First-principles data

compound	symmetry	functional	remark	result
Sr2BiTaO6	C2/m	MACE-MPA-0 (machine-learned potential)	-	formation energy -2.70 eV/atom
Cu2Al	Cmc2_1	PET-MAD-S 1.6 (machine-learned potential)	without LO-TO splitting	highest zone-center phonon 345 cm-1